{"compound": "BN", "space_group": "F-43m", "system": "Be on B's site next to a vacancy of N, charge -1, spin 1/2, about Cs symmetry, nucleus: N with 4 B at 1.54 to 1.57 Å, 4.08 Å from the atom with the most spin, mean of 2 alike", "method": "DD-PBE0 on HSE06 geometries", "isotropic ¹⁴N hyperfine coupling a [MHz]": 9.96, "axial ¹⁴N hyperfine coupling b (A∥ = a + 2b) [MHz]": 1.11, "quadrupole coupling eQVzz/h of ¹⁴N [MHz]": 0.23, "net spin on the atom (in its Voronoi cell) [electrons]": 0.021}
{"compound": "w-AlN", "system": "Zn–Zr defect pair (Zn_Al–Zr_Al), charge +1, spin 1/2, about Cs symmetry, nucleus: N with 3 Al at 1.85 to 1.88 Å and 1 Zn at 1.96 Å, 3.3 Å from the atom with the most spin, mean of 2 alike", "method": "DD-PBE0 on HSE06 geometries", "isotropic ¹⁴N hyperfine coupling a [MHz]": 2.16, "axial ¹⁴N hyperfine coupling b (A∥ = a + 2b) [MHz]": 3.02, "quadrupole coupling eQVzz/h of ¹⁴N [MHz]": 1.06, "net spin on the atom (in its Voronoi cell) [electrons]": 0.056}